Computed values

Within rev-vdW-DF2, HBr on the Al-terminated (110) surface of Al3Ti is found to have an intramolecular Br–H bond length of the adsorbed species of 1.48 angstrom.
HBr on the Al-terminated (110) surface of Al3Ta was studied in rev-vdW-DF2, where its intramolecular Br–H bond length of the adsorbed species equals 1.48 angstrom.